DFT results

amorphous In-Ga oxide (In:Ga = 1:1), O vacancy (charge +1; the missing O was bonded to 1 In and 2 Ga; nearest metals In at 1.5 Å, Ga at 1.8 Å, Ga at 3.5 Å, Ga at 3.5 Å and In at 3.5 Å)
functional: HSE06
remark: not checked against measurements; a learned potential made the glass
energy above the average of the two neighbouring charge states (positive values indicate a form that is never stable): 0.82 eV